DFT results

Within ωB97M-V//r²SCAN+rVV10, SiMe3Cl adsorbed on α-cristobalite SiO2(101) with 2.4 OSiMe3 and 2.4 OH per nm² (coverage 0.61 per nm², intact) (remark: not checked against measurements; one of several forms of this termination) is found to have an E_slab+ads − E_slab − E_ads,free of -0.48 eV.